Calculations on LaSb2O4Br (P4/mmm) with HSE06 yield a calculated band gap of 1.27 eV.

Calculations on the NiIn3 (100) surface (P42/mnm) (13.5 Å thick film) with HSE06 yield a work function of 4.19 eV.

With PBEsol, we obtain for U3Pd2PtIn3 (P-6) a volume of 20.9 Å³/atom.

With LDA, we obtain for a slab model of the (100) surface of CaCo2Si2 (ca. 10 Å thick) a density of states within about 0.2 eV of the Fermi level of 0.662 states/eV per atom.

Calculations on the NaIrS2 (11-20) surface (P-3m1) (5.4 Å thick film) with LDA (remark: doubtful: it includes the strain energy of another functional's geometry) yield a surface energy of 1.41 J/m2.

With LDA, we obtain for oxygen-site chlorine in ScInO3 (R-3) (with 16.7% chlorine) (remark: doubtful) a net spin moment of the cell of 0.081 μB and a largest spin moment on one atom of 0.034 μB.

Calculations on the ThZrTiO6 (010) surface (Cm) (3.9 Å thick film) with SevenNet-0 (machine-learned potential) yield a surface energy of 0.71 J/m2.

Calculations on the ZrNbRuC (11-20) surface (P-6m2) (4.7 Å thick film) with EV93 yield a density of states within about 0.2 eV of the Fermi level of 0.769 states/eV per atom.

With r2SCAN+SOC, we obtain for a neutral niobium-on-tantalum antisite defect (site 1 of 2) in ordered TiTa0.75Nb0.25C2 (P-1) (32-atom cell, μi = μi(pure element)) (remark: doubtful: it includes the strain energy of another functional's geometry) a defect formation energy of 0.20 eV.

Calculations on a neutral vacancy on the tantalum sublattice (site 2 of 2) in Ta2WVS8 (P3m1) (36-atom simulation cell) with PBEsol yield a density of states within about 0.4 eV of the Fermi level of 0.540 states/eV per atom and a largest spin moment on one atom of 0.000 μB.

Calculations on zinc-site mercury (8-fold site) in Sr2Ag4Zn3In (C222) (substituted fraction x = 1/9) with PBEsol yield a substitution energy of -0.32 eV.

Calculations on the Ge5Si (010) surface (P21/m) (H-terminated 6.0 Å slab) with LDA yield an ionization energy of 4.72 eV.

With PET-OMAD-S (machine-learned potential), we obtain for In2GeSTe2 (P3m1) an elastic constant C44 of 23.98 GPa, a Poisson's ratio (Hill average) of 0.341, a longitudinal speed of sound in a polycrystal of 3.456 km/s, a transverse speed of sound in a polycrystal of 1.698 km/s and an elastic Debye temperature of 193.0 K.

Calculations on the (10-10) surface of Pb2CdSe3 (P-3m1) (14.6 Å film) with HSE12 yield a calculated band gap of 1.66 eV.

With r2SCAN+rVV10, we obtain for MgPb4S2Se3 (R3m) a hole mass (harmonic mean over directions) of 0.172 m_e.

Calculations on Mg6STeSe4 (C2/m) with HSE06 yield a bulk modulus of 65 GPa.

Calculations on a neutral Cu interstitial in RaGa2SiSe6 (P1) (30-atom cell) with PBEsol yield a calculated widest gap near the Fermi level of 1.409 eV and a calculated gap between filled and empty levels of 0.000 eV.

With r2SCAN, we obtain for a sheet of NbFeSe2 (P21/c) (1 layer) (remark: doubtful: it includes the strain energy of another functional's geometry) an energy of formation of -0.63 eV/atom.

Calculations on magnesium-site indium in MgZn2S2Se (Cm) (substituted fraction x = 1/6) with PBEsol (remark: doubtful: the cell isn't fully relaxed) yield a net spin moment of the cell of 0.889 μB and a largest spin moment on one atom of 0.194 μB.

With HSE06, we obtain for selenium-site phosphorus (site 5 of 5) in SnGe5SSe5 (Pm) (substituted fraction x = 1/10) (remark: doubtful: it includes the strain energy of another functional's geometry) a substitution energy of 1.03 eV.

Calculations on AgNb3O8 (Cm) with MACE-MPA-0 (machine-learned potential) yield a bulk modulus of 102 GPa.

With PBEsol, we obtain for Ti4Co (I4/m) (remark: without LO-TO splitting) a top optical phonon of 290 cm-1.

Calculations on the ordered Mg0.5Zn0.5Te (100) surface (Pna21) (11.4 Å thick film) with vdW-DF3-opt2 (remark: doubtful: it includes the strain energy of another functional's geometry) yield a surface energy of 0.39 J/m2.

Calculations on aluminum-site zinc in TiCu3Al2 (P63/mmc) (substituted fraction x = 1/12) with HSE06 (remark: doubtful: it includes the strain energy of another functional's geometry) yield a substitution energy of 0.59 eV.